LaMg₂TaO₆ in Pc by r2SCAN meta-GGA → calculated lowest direct bandgap 4.60 eV
MoHg₇As₆P₆O in P1 by HSE06 hybrid DFT → calculated lowest direct bandgap 0.82 eV
TlTaF6 in R-3 by r2SCANh → calculated lowest direct bandgap 6.33 eV, theoretical density 6.36 g cm⁻³, signed distance to the hull of all other phases (positive above) -50 meV/atom
BaTm₂O₄ in P-6 by HSE06 hybrid DFT (remark: 4f levels left out) → calculated lowest direct bandgap 4.11 eV, bandgap calculated with spin–orbit coupling (SOC) 3.99 eV